Calculated properties

We ran r2SCAN meta-GGA on Sc3Hf2N4 in C2/m and found that its E_f is -1.87 eV atom⁻¹.
We ran Boltzmann equation in r²SCAN+rVV10 on GaPSc2 in Cmcm (remark: without scattering by electrons; metallic, and in good metals electrons carry most of the heat; the lattice part leaves out scattering by electrons, so may be too high) and found that its max-to-min anisotropy ratio of the phonon thermal conductivity at 300 K from r²SCAN BTE calculations is 3.32, its lattice thermal conductivity along the least conductive direction at 300 K (BTE, r2SCAN) is 5.10 W m⁻¹ K⁻¹, its Tr(κ_L)/3 at 300 K from DFT (r2SCAN) and the Boltzmann transport equation is 12.16 W m⁻¹ K⁻¹ and its r²SCAN+rVV10 κ_l,avg at T = 300 K and grain size d = 20 nm is 5.02 W m⁻¹ K⁻¹.
We ran strained cells' levels (r²SCAN, without spin-orbit coupling) on BaBi2O4 in C2/m and found that its deformation potential E_def of the valence band is 0.4 eV.
When LiZn2InS4 in I-42m is calculated with HSE06+D3, the volume per atom is 20.3 Å^3/atom.